Computed values

Within r2SCAN+rVV10, one H2O molecule in normal-density amorphous SiO$_{2}$ generated by bond switching (bottleneck of one cell, ring = 7 Si + 7 O, d(bottleneck center–nearest atom) = 2.33 Å in the unperturbed host, guest–host d$_{min}$ = 1.80 Å for H···O) (remark: not checked against measurements; the glass is a bond-switching model) is found to have a percolation barrier for permeation through the glass, measured from the free gas of 0.25 eV, an E$_{TS}$ − E$_{min}$ for diffusion (TS: highest point of the easiest path through the glass, min: lowest-energy site) of 0.86 eV and a ZPE-corrected minus uncorrected permeation barrier of 0.10 eV.
One CO2 molecule in phosphosilicate glass with one P to eight Si (modelled as Si32P4O74) (at one cell's bottleneck, in a ring of 8 Si, 2 P and 10 O atoms, centred 2.21 Å from the nearest atom of the undisturbed glass, closest contact C to O 2.60 Å) was studied in PBE0-D3(BJ) on r2SCAN+rVV10 geometries (remark: not checked against measurements; the glass is a bond-switching model), where its percolation barrier for permeation through the glass, measured from the free gas equals 0.63 eV and its E$_{TS}$ − E$_{min}$ for diffusion (TS: highest point of the easiest path through the glass, min: lowest-energy site) equals 0.94 eV.
One CO molecule in borophosphosilicate glass (BPSG) with 3 B and 2 P atoms per 14 Si atoms (Si$_{28}$B$_{6}$P$_{4}$O$_{75}$ cell) (at the bottleneck of one simulation cell, in a ring of 7 Si, 1 B, 2 P and 10 O atoms, centered 2.2 Å from the nearest atom of the unperturbed glass, shortest contact C–O 2.55 Å) was studied in rev-vdW-DF2 on r2SCAN+rVV10 geometries (remark: not checked against measurements; the glass is a bond-switching model), where its percolation barrier for permeation through the glass, measured from the free gas equals 1.45 eV and its E$_{TS}$ − E$_{min}$ for diffusion (TS: highest point of the easiest path through the glass, min: lowest-energy site) equals 1.67 eV.
Within rev-vdW-DF2 on r2SCAN+rVV10 geometries, one HCl molecule in methylated silica glass (SiCOH) with three Si atoms for every two methyl groups (simulation cell Si$_{27}$C$_{18}$O$_{45}$H$_{54}$) (at the limiting aperture of a single model cell, centered 2.34 Å from the closest atom of the undeformed glass, with a nearest contact of 1.97 Å from diffusant H to network H) (remark: not checked against measurements; the glass is a bond-switching model; one of the path's saddles is unconfirmed, so the barrier may be too low; a lower path may be missing; the top is approximate, as no saddle converged) is found to have a percolation barrier for permeation through the glass, measured from the free gas of -0.02 eV and an E$_{TS}$ − E$_{min}$ for diffusion (TS: highest point of the easiest path through the glass, min: lowest-energy site) of 0.38 eV.
One HF molecule in amorphous Si4O5N2 (at one cell's bottleneck, in a ring of 6 Si, 1 N and 5 O atoms, centred 2.11 Å from the nearest atom of the undisturbed glass, closest contact H to O 1.55 Å) was studied in r2SCAN on r2SCAN+rVV10 geometries (remark: not checked against measurements; a learned potential made the glass; for the intact gas, which may also react with the glass), where its percolation barrier for permeation through the glass, measured from the free gas equals 0.62 eV and its E$_{TS}$ − E$_{min}$ for diffusion (TS: highest point of the easiest path through the glass, min: lowest-energy site) equals 1.06 eV.
Within r2SCAN+rVV10, one HF molecule in amorphous hydrogenated carbon (a-C:H) containing 36 at.% hydrogen (C$_{96}$H$_{54}$ model) (remark: not checked against measurements; the glass is a bond-switching model) is found to have a median percolation barrier for permeation through 5 glass cells, each measured from the free gas of 0.63 eV, an activation energy for permeation with ZPE correction (peak of the most favourable route through the glass, measured from the free gas, median across 5 cells) of 0.69 eV, a diffusion energy barrier ΔE$_{diff}$ (top of the easiest pathway through the glass, with the lowest-energy site as zero), median value for 5 cells of 1.15 eV and a ZPE-corrected diffusion barrier (highest point on the lowest-barrier path through the glass, relative to the most stable site, median of 5 cells) of 1.16 eV.
Within rev-vdW-DF2 on r2SCAN+rVV10 geometries, one He atom in amorphous silicon oxyfluoride (SiOF) whose F atomic fraction is 7% (represented by Si$_{36}$F$_{8}$O$_{68}$) (diffusion bottleneck in one simulation cell, ring of 9 Si + 9 O, center 1.73 Å from the nearest unperturbed host atom, closest contact d(He–F) = 2.23 Å) (remark: not checked against measurements; the glass is a bond-switching model) is found to have a percolation barrier for permeation through the glass, measured from the free gas of 0.27 eV and an E$_{TS}$ − E$_{min}$ for diffusion (TS: highest point of the easiest path through the glass, min: lowest-energy site) of 0.33 eV.
Within PBE0-D3(BJ) on r2SCAN+rVV10 geometries, one HF molecule in amorphous silicon oxycarbide with 9% C and no H (modelled as Si42C10O64) (at one cell's bottleneck, in a ring of 10 Si, 1 C and 9 O atoms, centred 2.41 Å from the nearest atom of the undisturbed glass, closest contact H to O 1.63 Å) (remark: not checked against measurements; the glass is a bond-switching model; for the intact gas, which may also react with the glass; one of the path's saddles is unconfirmed, so the barrier may be too low) is found to have a percolation barrier for permeation through the glass, measured from the free gas of -0.09 eV and an E$_{TS}$ − E$_{min}$ for diffusion (TS: highest point of the easiest path through the glass, min: lowest-energy site) of 0.34 eV.